Calculated properties

LDA run on InI in Cmcm, P = 2 GPa finished: calculated minimum direct band gap = 0.621 eV
PBEsol run on NbCu in P6_3/mmc (remark: without LO-TO splitting) finished: highest phonon wavenumber at q = 0 (without LO–TO splitting) = 336 1/cm